Task: estimate the r²SCAN+U result for TiV2O4 [Fd-3m] (at 300 K).
Answer: lattice thermal conductivity 30 W/(m K), isotopically pure lattice thermal conductivity 30 W/(m K), lattice thermal conductivity in 100 nm grains 15 W/(m K), lattice thermal diffusivity 11 mm²/s, isochoric heat capacity 2.86 MJ/(m³ K) and heat capacity weighted anharmonic linewidth percent of frequency 0.68

Q: What does r²SCAN give for CaSc2O4 [Pnma] (at 300 K)?
A: The lattice thermal conductivity (a) is 4.8 W/(m K), the lattice thermal conductivity (b) is 11 W/(m K) and the lattice thermal conductivity (c) is 4.8 W/(m K).

Task: estimate the r²SCAN result for orthorhombic intermetallic Mn2CoSn [#44] (600 K) (remark: metallic, and in good metals electrons carry most of the heat; the lattice part leaves out scattering by electrons, so may be too high).
Answer: lattice thermal conductivity 2.0 W/(m K), isotopically pure lattice thermal conductivity 2.0 W/(m K), lattice thermal conductivity in 100 nm grains 1.8 W/(m K), lattice thermal diffusivity 0.75 mm²/s, isochoric heat capacity 2.71 MJ/(m³ K) and heat capacity weighted anharmonic linewidth percent of frequency 4.9

Q: What does r²SCAN give for B-Nb2O5 [#15] (600 K)?
A: The lattice thermal conductivity is 3.8 W/(m K), the isotopically pure lattice thermal conductivity is 3.8 W/(m K), the lattice thermal conductivity in 100 nm grains is 3.3 W/(m K), the lattice thermal diffusivity is 1.2 mm²/s, the isochoric heat capacity is 3.14 MJ/(m³ K) and the heat capacity weighted anharmonic linewidth percent of frequency is 4.8.

Task: estimate the r²SCAN result for orthorhombic BaAu2GeS4 [#20] (600 K).
Answer: lattice thermal conductivity 0.54 W/(m K), isotopically pure lattice thermal conductivity 0.54 W/(m K), lattice thermal conductivity in 100 nm grains 0.47 W/(m K), lattice thermal diffusivity 0.33 mm²/s, isochoric heat capacity 1.62 MJ/(m³ K) and heat capacity weighted anharmonic linewidth percent of frequency 7.0

Task: estimate the r²SCAN+rVV10 result for cubic Rb2Se (300 K).
Answer: lattice thermal conductivity 2.5 W/(m K), isotopically pure lattice thermal conductivity 2.6 W/(m K), lattice thermal conductivity in 100 nm grains 1.7 W/(m K), lattice thermal diffusivity 2.6 mm²/s, isochoric heat capacity 0.97 MJ/(m³ K) and heat capacity weighted anharmonic linewidth percent of frequency 3.9

Task: estimate the r²SCAN result for rhombohedral calcium silver ruthenium oxide (Ca2AgRuO6) [#146] (300 K).
Answer: lattice thermal conductivity (a) 3.7 W/(m K), lattice thermal conductivity (b) 3.7 W/(m K) and lattice thermal conductivity (c) 3.3 W/(m K)

Task: estimate the r²SCAN+U result for Sr2MnTiO6 [Fm-3m] (at 600 K).
Answer: lattice thermal conductivity 5.2 W/(m K), isotopically pure lattice thermal conductivity 5.2 W/(m K), lattice thermal conductivity in 100 nm grains 4.6 W/(m K), lattice thermal diffusivity 1.5 mm²/s, isochoric heat capacity 3.39 MJ/(m³ K) and heat capacity weighted anharmonic linewidth percent of frequency 5.3

Task: estimate the r²SCAN result for orthorhombic InVO4 (300 K).
Answer: lattice thermal conductivity (a) 15 W/(m K), lattice thermal conductivity (b) 9.2 W/(m K) and lattice thermal conductivity (c) 11 W/(m K)

Task: estimate the r²SCAN+U result for Ba2NiUO6 [Fm-3m] (at 300 K).
Answer: lattice thermal conductivity 4.6 W/(m K), isotopically pure lattice thermal conductivity 4.6 W/(m K), lattice thermal conductivity in 100 nm grains 3.7 W/(m K), lattice thermal diffusivity 1.9 mm²/s, isochoric heat capacity 2.41 MJ/(m³ K) and heat capacity weighted anharmonic linewidth percent of frequency 2.5

Task: estimate the r²SCAN result for monoclinic scandium tungsten nitride (ScWN3) [#11] (300 K).
Answer: lattice thermal conductivity (a) 9.4 W/(m K), lattice thermal conductivity (b) 19 W/(m K) and lattice thermal conductivity (c) 7.0 W/(m K)

Task: estimate the r²SCAN+rVV10 result for SrSnSe3 [Pnma] (at 600 K).
Answer: lattice thermal conductivity (a) 0.75 W/(m K), lattice thermal conductivity (b) 1.4 W/(m K) and lattice thermal conductivity (c) 0.65 W/(m K)